First-principles data

When the reaction CF3COOH → C2OF3* + O* + H* (in which further bonds part too) on clean tungsten (110) surface (lateral cell area 1.13 nm², under 10 Pa of gas) is calculated with transition-state theory on r2SCAN+rVV10 (remark: this method missed its lab check on sticking probabilities), the Arrhenius activation energy of the surface reaction starting from the adsorbed state at 250 °C is 0.48 eV, the log10 of the prefactor of the reaction from the adsorbed state in s⁻¹ at 250 °C is 13.3, the decadic logarithm of the rate coefficient in s⁻¹ for reaction out of the adsorbed state at 250 °C is 8.7 and the log10 of the reaction probability per surface collision at 250 °C is 0.0. When the tin–lanthanum neutral-atom pair in isolation (lowest electronic state found, relative to the separated-atom limit) is calculated with scalar-relativistic Hartree-Fock (remark: not checked against measurements), the interaction potential at an internuclear distance of 0.8 Å is 776.9 eV, the interaction potential at an internuclear distance of 0.9 Å is 493.9 eV, the interaction potential at an internuclear distance of 1 Å is 318.8 eV, the interaction potential at an internuclear distance of 1.1 Å is 212.0 eV, the interaction potential at an internuclear distance of 1.2 Å is 144.8 eV and the interaction potential at an internuclear distance of 1.3 Å is 101.2 eV. We ran PBEsol on diffusion of the B interstitial or interstitialcy along the Σ19 (331)[1-10] symmetric tilt grain boundary in diamond-cubic Si (charge 0) (remark: not checked against measurements) and found that its energy change on moving the defect from bulk silicon to its segregation site (negative if trapped) is -0.54 eV. When the band of the bend of OH bonded to Si (the highest in wavenumber of 3 such; one mode per cell) at the reacting site before the step Hf-O-H* + ZrCl4 → Hf-O-ZrCl3* + HCl (earlier: HfCl4 binds at O-H and loses Cl as HCl, then H2O replaces the grafted group's Cl with OH, releasing HCl (three times)) on α-cristobalite SiO₂(101) with a single-silanol density of 4.9 nm⁻² (A_cell = 1.6 nm²) is calculated with PBEsol (remark: not checked against measurements; rough, from few k-points), the infrared band strength per cell, summed over the two in-plane axes is 46 km/mol. We ran HSE06 ΔSCF on a Si atom (bonded to 4 C at 1.88 to 1.94 Å; 2.1 Å from the defect's centre; 3.1 Å into the 4H-SiC from the interface at the Si face (0001) of 4H-SiC) at interstitial H (charge +1; 4.5 Å into the 4H-SiC from the interface at the Si face (0001) of 4H-SiC) in a stack of nitrogen-containing SiO₂ on the ±(0001) surfaces of 4H-SiC (remark: atoms' shifts narrowly missed their lab check; one small model of the interface; the frozen core made Si's shifts 12% too large in test molecules) and found that its E_B(Si 2p, with defect) − E_B(Si 2p, same atom without defect) is 0.64 eV. When a Ga atom (bonded to 4 O; 2.75 Å from the defect) at interstitial H (charge +1; as a hydroxyl; nearest metals In at 2.7 Å, In at 2.7 Å, Ga at 2.8 Å, In at 2.8 Å and In at 2.9 Å) in amorphous ternary oxide containing indium and gallium in a mole ratio of 1 to 1 is calculated with r²SCAN (remark: not checked against measurements; a learned potential made the glass; includes a lasting rearrangement of the glass; without the cell's charged background, about 0.2 eV higher per unit of positive charge; with the core hole its sign may differ), the initial-state gallium 1s core-electron binding energy minus its mean value in the film without defects is -0.07 eV and the initial-state Ga 1s core-level binding energy shift relative to the same atom in the defect-free structure is 0.07 eV. When substitutional N at the O site in amorphous InGaZnO₄ quenched at 3 K/ps (O site, original bond lengths Ga–O 1.88 Å, Zn–O 2.02 and 2.10 Å, In–O 2.29 Å) is calculated with HISS (remark: a learned potential made the glass; not checked against measurements, and a related check on crystals missed; a single hole may be bound too weakly; one site in one model), the (0/-) acceptor level below the conduction band is 1.22 eV and the (0/-) acceptor level above the valence band is 2.28 eV. When a free-standing (110) slab of polar orthorhombic (Pca21) HfO₂ with 8 cation layers (c-axis polarization, 1 NH₃ added to each side of the slab, in-plane cell area 36 Å²) is calculated with r2SCAN on r2SCAN+rVV10 geometries (remark: not checked against measurements; sensitive to the arrangement of H), the vacuum-level difference ΔE_vac between the two sides (absolute value) is 0.01 eV. We ran LAK with a full core hole on r2SCAN geometries on an O atom (neighbours Ga at 1.92 Å (which has 5 O), Zn at 2.00 Å (4 O), In at 2.04 Å (5 O)) in amorphous indium gallium zinc oxide with an atomic ratio of In:Ga:Zn = 2:1:2 (quenched, defect-free, sample ID 2, 1 eV broadening applied, energy calibrant: measured ZnO peak) (remark: such values missed their lab check; a learned potential made the glass) and found that its oxygen K-edge photoabsorption onset (defined by σ reaching 0.25 Mb) is 531.34 eV, its center of gravity of the O K-edge absorption from 528 to 548 eV is 538.67 eV, its energy of the 1st of 4 peaks in the oxygen K-edge X-ray absorption spectrum is 534.2 eV, its O K-edge NEXAFS peak energy (2nd peak out of 4) is 537.8 eV, its energy of the 3rd of 4 peaks in the O K-edge XAS spectrum is 540.1 eV and its energy of the 4th of 4 peaks in the oxygen K-edge X-ray absorption spectrum is 544.6 eV. When SiH₃OC(CF₃)(CHC(CF₃)(O))/Ir(111) is calculated with rev-vdW-DF2 (remark: this method missed its lab check; some starts fell apart, so it may be short-lived), the surface binding energy of the adsorbate, E_b (negative if bound) is -0.21 eV and the formation energy referenced to gas-phase H₂O, CH₄, SiH₄, HF and H₂ is 9.31 eV. We ran RPBE on r2SCAN+rVV10 geometries on one Zn atom on free-standing monolayer 1H-MoSe2 with two Se vacancies, one in each face and as close as they can be (remark: the same calculation in r2SCAN+rVV10 missed its lab check) and found that its E_ads at the most favorable site, referenced to the isolated atom, positive for binding is -0.29 eV, its energy of the transition state for crossing the sheet, with the free atom as zero is 2.85 eV, its lowest-energy-site energy with respect to an adatom on the pristine monolayer is 0.15 eV and its relative energy of the pass-through transition state (zero: adatom on pristine sheet) is 2.72 eV. When the [Pd(OH)₃(H₂O)₃]⁺ cation in water (octahedral, spin multiplicity 1) is calculated with ωB97M-V/SMD//B3LYP-D4 with 12 explicit outer waters, the average net IAO charge on all outer waters combined is 0.35 e. We ran r2SCAN-D4//ωB97X-D3(BJ) on the Co(CO) + CO dissociation channel of the isolated Co(CO)₂ molecule (remark: not checked against measurements; the double hybrid and the other functionals disagree) and found that its bond dissociation energy D_0 is 2.05 eV. When the gas-phase reaction SiHMe3 + HF → SiHMe2F + CH4 is calculated with transition-state theory on ωB97M(2)//PBE0-D3(BJ) (remark: not checked against measurements; the barrier from the reactants' complex may be much higher), the log10 of the effective first-order rate constant in s⁻¹ for 100 Pa of coreactant at 200 °C is -14.0, the log10 of the effective first-order rate constant in s⁻¹ for 100 Pa of coreactant at 300 °C is -11.0 and the log10 of the effective first-order rate constant in s⁻¹ for 100 Pa of coreactant at 400 °C is -8.9. We ran r²SCAN on Ru at the Σ3 (112)[1-10] symmetric tilt grain boundary in bcc Mo (one solute atom per 0.73 nm²) (remark: this method missed its lab check) and found that its segregation energy at the most stable site, relative to a substitutional site in bulk Mo (negative = favorable segregation) is -0.43 eV. We ran HSE06 on r2SCAN geometries on the 36 Zn atoms in amorphous ternary oxide containing indium and zinc in a mole ratio of 1 to 1 (melt-quench model no. 1, without defects) (remark: such values missed their lab check; a learned potential made the glass) and found that its all-site mean magnitude of C_Q (eQV_zz/h) for ⁶⁷Zn is 23.2 MHz, its site-averaged magnitude of the ⁶⁷Zn NMR quadrupolar coupling C_Q (33 sites with 4 O in the first coordination shell) is 23.2 MHz and its site-averaged magnitude of the ⁶⁷Zn NMR quadrupolar coupling C_Q (3 sites with 5 O in the first coordination shell) is 23.3 MHz.